| Compound | Symmetry | Case | Functional | Result | experimental value |
|---|---|---|---|---|---|
| Cs2SiH6 | #225 | - | DFT-r2SCAN | volume 17 Å³ per atom | - |
| Mg2Ti(CN2)N2 | #12 | - | r2SCAN+rVV10 | density 3.43 g/cm³; energy above competing phases 30 meV/atom; cohesive energy 5.61 eV/atom | - |
| FeVO3 (iron vanadium oxide) | #14 | - | r2SCAN+U | magnetic moment 0.6 μB per atom | FeVO3 (phase not stated): saturation moment per atom = 0.03 μB (4.2 K, at 11 kG, weak net moment, vibrating coil magnetometer) |
| Mo2GaB2 (molybdenum gallium boride) | #65 | no spin | DFT-r2SCAN | volume 11 Å³ per atom | - |
| B2 ScCo | - | - | DFT-r2SCAN | density 5.58 g/cm³; cohesive energy 4.67 eV/atom; states at Fermi level 0.285 per eV per atom | - |
| Ca3La2N4 (calcium lanthanum nitride) | #36 | - | DFT-r2SCAN | formation energy -1.2 eV per atom | - |
| PrH3 (praseodymium(III) hydride) | #59 | - | DFT-r2SCAN | shear modulus 32.3 GPa; Young's modulus 84.9 GPa | - |
| FeF5 | I41md | - | r2SCAN+U | formation energy -1.7 eV per atom | - |
| Sr2MoOS3 | #4 | - | DFT-r2SCAN | formation energy -2.0 eV per atom | - |
| Ca5Cu4S7 (calcium copper sulfide) | #164 | - | DFT-r2SCAN | calculated least direct gap 0.66 eV | - |
| Hf3O (hafnium oxide) | #167 | (10-11) face | DFT-r2SCAN | surface energy 2.2 J/m² | - |
| CsTl3Cd6Te8 (cesium thallium cadmium telluride) | #164 | (10-10) face | r2SCAN+rVV10 | surface energy 0.3 J/m² | - |
| Cu6SnO8 | Fm-3m | - | r2SCAN+U | calculated least direct gap 1.27 eV | - |
| Ti2NbCr3Si3 (titanium niobium chromium silicide) | #38 | - | DFT-r2SCAN | bulk modulus 150 GPa | - |
| SnV2O6 | P321 | - | DFT-r2SCAN | density 5.62 g/cm³; energy above competing phases 118 meV/atom; cohesive energy 5.56 eV/atom | - |
| CaCo2AlSi2 (calcium cobalt aluminum silicide) | #25 | - | DFT-r2SCAN | volume 15 Å³ per atom | - |
| intermetallic YFeCo | #74 | - | DFT-r2SCAN | bulk modulus 106 GPa | - |
| AlO(OH) | Pmn21 | - | DFT-HSE06 | calculated least direct gap 7.95 eV | - |
| Co8Ge (cobalt germanide) | #139 | - | DFT-PBEsol | density 9.46 g/cm³; energy above competing phases 22 meV/atom; states at Fermi level 0.99 per eV per atom | - |
| LiHgAs | Pnma | - | r2SCAN+rVV10 | formation energy -0.4 eV per atom | - |
| BaCo4N2 (barium cobalt nitride) | #119 | - | DFT-r2SCAN | magnetic moment 0.0 μB per atom | - |
| Ca4Nd4Cu3Al2O16 | #139 | - | DFT-r2SCAN | shear modulus 89 GPa; Young's modulus 224 GPa | - |
| Sr2NiRhO6 (strontium nickel rhodium oxide) | #87 | - | r2SCAN+U | largest atomic moment 1.66 μB; magnetisation 0.00 T; lead of parallel spins over the best other order -17 meV per magnetic atom | - |
| NaBaAsO4 | P3m1 | - | DFT-HSE06 | magnetic moment 0.0 μB per atom | - |